Calculated properties

formula & case & theory & result \\
\hline
the third intermediate in the aqueous cleavage of the Si-N bond of Si(NH2)(OH)2-N(SiH3)2 (a cluster model of silicon nitride) by OH⁻ & 3 further explicit waters, etchant at 1 mol/L, associative path; at this point: adduct & ωB97M-V/SMD//B3LYP-D4 & Si(central)–N(leaving) Wiberg index 0.58; IAO net charge q(Si) of the central atom 1.78 e; q$_{IAO}$(leaving N) -1.33 e \\
fourth intermediate in the aqueous cleavage of the Si-N bond of Si(NH2)2F-NHSiH3 (a cluster model of silicon nitride) by H3PO4 & 2 further explicit waters, etchant at 1 mol/L, associative path; at this point: adduct & ωB97M-V/SMD//B3LYP-D4 & Si(central)–N(leaving) Wiberg index 0.64; IAO net charge q(Si) of the central atom 1.79 e; q$_{IAO}$(leaving N) -1.15 e \\
the intermediate in the aqueous cleavage of the Si-N bond of Si(NH2)3-NHSiH3 (a cluster model of silicon nitride) by water (helped by NH3) & 3 further explicit waters, etchant at 1 mol/L, associative path; at this point: adduct & ωB97M-V/SMD//B3LYP-D4 & Si(central)–N(leaving) Wiberg index 0.71; IAO net charge q(Si) of the central atom 1.70 e; q$_{IAO}$(leaving N) -1.18 e; new-bond Si–O Wiberg index 0.46 \\
fifth transition state in the aqueous cleavage of the Si-N bond of Si(NH2)F2-N(SiH3)2 (a cluster model of silicon nitride) by OH⁻ & 3 further explicit waters, etchant at 1 mol/L, associative path; at this point: Si-N breaks & ωB97M-V/SMD//B3LYP-D4 & Si(central)–N(leaving) Wiberg index 0.19; IAO net charge q(Si) of the central atom 1.90 e; q$_{IAO}$(leaving N) -1.16 e \\